First-principles data

polar tetragonal (P4mm) PbZr0.5Ti0.5O3(001) slab between the (001) faces of two short-circuited platinum electrodes, 17 cation planes thick, ending in (Zr,Ti)O2, ordered alloy, fcc Pt strained to fit the film, abrupt single-domain model by r2SCAN+rVV10 (remark: not checked against measurements) => OOP polarization at E = 0 for the atomic configuration at the center of the film 82.4 μC/cm2, displacement field D in the middle of the film 81.7 μC/cm2, perpendicular strain ε⊥ at the centre of the film, measured from bulk with the same in-plane lattice -0.2 %, mean out-of-plane polar cation–anion displacement δz in the bulk crystal 0.42 Å
dissociative (e,2e) reaction of gas-phase BHCl2 leading to neutral BCl2 and the H⁺ ion by CCSD(T)//ωB97X-D3(BJ) (remark: not checked against measurements) => Eth (thermochemical, 0 K) 18.06 eV
the gas-phase reaction WCl6 + NH3 → WCl5(NH2) + HCl by transition-state theory on PBE0-D3(BJ) (remark: not checked against measurements; the barrier from the reactants' complex may be much higher) => base-10 logarithm of the per-molecule reaction rate in s⁻¹ at 200 °C and p(co-reactant) = 100 Pa -4.8, base-10 logarithm of the per-molecule reaction rate in s⁻¹ at 300 °C and p(co-reactant) = 100 Pa -3.5, base-10 logarithm of the per-molecule reaction rate in s⁻¹ at 400 °C and p(co-reactant) = 100 Pa -2.5
fully passivated Ge(100)-2×1 with one SH on each dimer atom along one side of the row and one H on each along the other, band of the S-H stretch of SH bonded to Ge (4 modes per cell), computational cell 1.3 nm² in area by rev-vdW-DF2 (remark: not checked against measurements) => absolute IR intensity A per cell (E-field perpendicular to the surface) 0.3 km/mol
4H-SiC [P63mc], interstitial Fe, 4H polytype, charge -1, spin 1/2, about C1 symmetry, nucleus: C with 4 Si at 1.78 to 1.94 Å and 1 Fe at 2.02 Å, 2.02 Å from the atom with the most spin by r2SCAN on HSE06 geometries => Voronoi atomic spin population ρ 0.003 electrons
Ti on In's site with added H near the interface of amorphous Al2O3 on bixbyite In2O3(001), 3.7 Å into the bixbyite In2O3 from interface 1 by hybrid DFT (HSE06) (remark: one site in one model; one charge is only metastable; this method missed its lab check) => thermodynamic charge transition level ε(+2/+1) above the valence-band maximum of bixbyite In2O3 2.99 eV
bare Si(100), with buckled dimers (p(2×2)), Cl atom (bonded to Si, and to Si of the surface) of intact adsorbed SiMe3Cl, coverage 0.85 per nm² by r2SCAN+rVV10 (remark: at best metastable, as a reacted form is lower) => bond distance R(Cl–Si) 2.17 Å, distance from adsorbate Cl to the bonded surface Si atom 2.44 Å, height relative to the topmost heavy atom of the surface before adsorption 1.5 Å
decomposition of CO* into C* and O* over Mo(110) with a pre-existing adlayer of 12.5 CO/nm², slab area 1.12 × 10⁻¹⁴ cm² per cell by optB88-vdW//rev-vdW-DF2 (remark: not checked against measurements) => ΔE of reaction with adsorbates at infinite separation -0.53 eV
F–Xe pair (neutral atoms, isolated), lowest-energy electronic solution found, vs. two non-interacting atoms by scalar-relativistic CCSD(T) (remark: not checked against measurements) => two-body interaction energy at 1.1 Å separation 48.77 eV, two-body interaction energy at 1.2 Å separation 29.65 eV, two-body interaction energy at 1.3 Å separation 18.10 eV, two-body interaction energy at 1.4 Å separation 11.08 eV, two-body interaction energy at 1.5 Å separation 6.760 eV, two-body interaction energy at 1.6 Å separation 4.056 eV
α-cristobalite SiO2(101) with 4.9 single silanols per nm², etch step (*O)GeF3 + HCl(g) → *OH + GeClF3(g) (HCl breaking the last Ge-O back bond; once the site has reacted with 2 HF; Ge in place of the reacting Si atom; the site also has a dative bond to *OH), 1.63 nm² cell by r2SCAN+rVV10 => change in outward dipole moment per cell after the reaction step and removal of any gaseous product, relative to the surface before the step 0.05 e Å
fluorine interstitial (F_i) in a-In-Ga-Zn-O with In:Ga:Zn = 3:2:1, fluoride site in the -1 state, F–cation distances 2.14 Å (In), 2.26 Å (In), 2.31 Å (Ga), EF at the CB edge, w.r.t. ½F2 by DD-PBE0 (remark: a learned potential made the glass; not checked against measurements; one site in one model) => E_form, charge state -1 -2.84 eV
gas-phase reaction Ru(cyclo[CHCHCHCHN])(EtCp) + SiF(OSiH3)3 → Ru(EtCp)F + Si(OSiH3)3(cyclo[NCHCHCHCH]), second reactant: a molecular model of a fluoride; surface modeled: silica by collision-limit rate theory on ωB97M-V//ωB97X-D3(BJ) (remark: not checked against measurements; no saddle was found, and the real rate may be far lower) => log₁₀ of an upper limit to the reaction efficiency per collision at 100 °C in the high-pressure limit -31.3, log₁₀ of an upper limit to the reaction efficiency per collision at 200 °C in the high-pressure limit -24.4, log₁₀ of an upper limit to the reaction efficiency per collision at 300 °C in the high-pressure limit -19.9, log₁₀ of an upper limit to the reaction efficiency per collision at 400 °C in the high-pressure limit -16.8